DFT results

Formula & Space group & System & Functional & Remark & Result \\
\hline
β-Ga2O3 & C2/m, #12 & Ti_{Ga}, octahedral Ga site, +1 charge state & hybrid DFT (HSE06) & - & interatomic distance r between Ti and its 5th–6th closest O atoms 2.10 Å; bond-stretching force constant k between Ti and its 5th through 6th closest O atoms 0.7 eV/Å² \\
Re at the Σ5 (001) twist grain boundary in bcc Mo & - & one solute atom per 0.99 nm² & DFT (r2SCAN) & only its sign was checked against measurements & Rice-Wang change in cleavage work per impurity atom (negative when embrittling), impurity at its minimum-energy site on either cleaved surface 0.26 eV; solute-induced change in work of separation, with the solute at its most stable site on either fracture surface 0.04 J/m2 \\
clean (10-10) surface of GaN & - & neutral B atom on Ga's site, 1.32 nm² supercell & r²SCAN+rVV10 & - & Bader charge of the B atom (in the top atomic layer) 2.22 e; Bader charge of the B atom (in the second atomic layer) 2.24 e; Bader charge of the B atom (in the third atomic layer) 2.19 e; Bader charge of the B atom (in the fourth atomic layer) 2.20 e; Bader charge of the B atom (in the sixth atomic layer) 2.20 e \\
CH3CHC(O)CHCCC on Ir(211) & - & - & RPBE//rev-vdW-DF2 & the same calculation in rev-vdW-DF2 missed its lab check & E_f [CH4(g)/H2O(g)/H2(g) reference] 9.53 eV \\
reaction Hf(HN(CH3)2)(N(CH3)2)2(NH)* → Hf(N(CH3)2)2(NH)* + HN(CH3)2* on Hf/N-terminated HfN(100) & - & - & rev-vdW-DF2 & this method puts whole depositions too far uphill; the program warned about an electronic state & ΔrE for separately adsorbed species 0.07 eV \\
wurtzite GaN & P63mc & Ga on N's site, in its lowest form at each charge & DD-r²SCAN & not checked against measurements & V_rel (q = +1, EF = VBM) 17.6 Å3; relaxation volume at charge +1, Fermi level at the bottom of the conduction band 23.6 Å3; strain derivative of the defect formation energy, dE_f/dε, for biaxial tension in the (001) plane, q = +1, EF at the VBM -364 meV/%; dE^f/dε under [100] uniaxial tension, charge state +1, EF = EV -122 meV/% \\
hcp-Ru STGB (10-11)[1-210] with S solute & - & X_Ru substitutional at the GB, distance to GB plane 1.4 Å, one X atom per 0.66 nm² & DFT (r2SCAN) & this method missed its lab check & segregation energy relative to a substitutional site in bulk Ru (negative = favorable segregation) -0.34 eV \\
OH-terminated m-ZrO2(-111) (4.5 bridging OH nm⁻²) & - & surface O atom (bonded to Zr, and to Hf of the adsorbate; 0.4 Å above the adsorbate-free surface's top heavy atom) beside the adsorbed product of the step O-H* + O-Hf(C5H5)(NMe2)2* → (O)2Hf(C5H5)(NMe2)* + HNMe2 (earlier: HfCp(NMe2)3 binds at O-H and loses NMe2 as HNMe2), surface concentration Γ = 0.75 nm⁻² & r²SCAN on r²SCAN+rVV10 geometries & the product may have lower forms & initial-state Bader charge of O (no core hole) -1.23 e; final-state Bader charge of O, including the core-hole charge -0.75 e \\
amorphous SiO2 (4.1 OH/nm²) & - & etch step (*O)3Si(OH) + HF(g) + HF(g) → (*O)3SiF + HF(g) + H2O(g) (HF replacing OH, with a second HF as the proton's relay), Si site, starting Si-O bonds (Å): 1.60, 1.63, 1.64, 1.64, cell 1.45 nm² & RPBE//r²SCAN+rVV10 & r2SCAN+rVV10 missed its lab check on barriers; one patch of a glass that a learned potential made; one site of one small amorphous model; the surface is metastable, as it has a lower form & E(TS) − E(adsorbed state) 0.97 eV; energy of the transition state relative to the isolated reactants 0.28 eV; activation energy of the reverse reaction, measured from the adsorbed products 1.39 eV; highest overall barrier between any state and a later state, with the desorption step counted 0.97 eV \\
SiCl2F2* → SiCl2F* + F* on Ru/Si-terminated RuSi(110) with the CsCl structure & - & - & rev-vdW-DF2 & this method missed its lab check; DFT didn't follow the whole path & activation energy from the adsorbed reactant 0.83 eV; energy of the activated complex relative to the reactant in the gas phase 0.50 eV \\
gas-phase reaction Al(CH3)3 + cyclo[CH2SiH2CH2SiH2] → Al(CH2SiH2CH2SiH2CH3)(CH3)2 & - & second reactant: a molecular model of a carbosilane ring of two Si; surface modeled: a low-k organosilicate & ωB97X-D3(BJ) & - & entropy of activation at 298 K with respect to the free reactants (singlet channel, 1 bar standard state) -188.3 J/(mol K); zero-point vibrational energy contribution to the enthalpy of activation from separated reactants along the singlet path 10.8 kJ/mol \\
Sc2Os5B4 & Pbam & r2SCAN structure, axes c < a < b & LAK + Boltzmann transport with a constant mean free path & the same calculation in r2SCAN missed its lab check; so anisotropic that a polycrystal's value can lie far from the mean & effective carrier density derived from the magnitude of the averaged Hall coefficient at 295 K 0.443 ×10²² cm⁻³; μH(295 K) per nm of mean free path 2.09 cm²/(V s) \\
one additional F atom incorporated in an amorphous W2N matrix & - & in one cell, at the highest saddle of the easiest endless path, with nearby atoms W 2.07, N 2.24, N 2.27, N 2.35, W 2.49 Å away, without zero-point energy & PBEsol on rescaled r²SCAN geometries & not checked against measurements; the glass itself settled at a site, which makes this unsure; a most stable site has a host atom moved to another place, and a lower one may have been missed; for H in metallic glasses such barriers are mostly above the measured ones; a learned potential made the glass & activation energy of the diffusion coefficient 3.25 eV \\
SrCd2Ge2 & I4/mmm & r2SCAN structure & DFT (r2SCAN) & - & areal ballistic conductance for transport normal to the (001) plane 0.432 ×10¹⁵ S/m²; areal ballistic conductance for transport normal to the (100) plane 0.303 ×10¹⁵ S/m²; areal ballistic conductance for transport normal to the (110) plane 0.314 ×10¹⁵ S/m²; areal ballistic conductance for transport normal to the (101) plane 0.327 ×10¹⁵ S/m²; areal ballistic conductance for transport normal to the (111) plane 0.325 ×10¹⁵ S/m² \\
SiF-covered Si-terminated C54-TiSi2(111) & - & supercell area of 1.36 nm² & rev-vdW-DF2 & not checked against measurements; the surface itself rearranges & adlayer formation energy per adsorbate at 11.7 nm⁻², from HF(g), SiH4(g) and H2(g) -1.26 eV \\
clean RuAl(110) surface & - & surface Ru atom (bonded to H, 6 Al and 4 Ru, and to C of the adsorbate; 0.1 Å above the adsorbate-free surface's top heavy atom; one of 2 alike) beside reacted Ru(EtCp)2 (split into C14H17Ru (on Al and Ru) and H (on Ru)), surface concentration Γ = 1.00 nm⁻² & RPBE ΔSCF on r²SCAN+rVV10 geometries & its lab check passed, but had no case like this; its calibration, in a metal, may not carry over; other products may be lower & Ru 3d5/2 XPS peak position on a Fermi-referenced binding-energy scale calibrated with one measured line 278.88 eV \\